DFT results

DFT-HSE06 run on HfO2 [Pca21], Sr on Hf's site next to a vacancy of O, charge +1, spin 1/2, on the O site with 3 Hf at a mean 2.10 Å, about C1 symmetry, nucleus: Hf with 7 O at 2.09 to 2.24 Å, 3.79 Å from the atom with the most spin (remark: this charge is never the stable one; the electron may be partly the host's own; the isotropic part lacks core polarization) finished: isotropic hyperfine coupling constant of ¹⁷⁷Hf = -10.3 MHz, ¹⁷⁷Hf anisotropic hyperfine parameter b (A∥ = a + 2b) = 1.11 MHz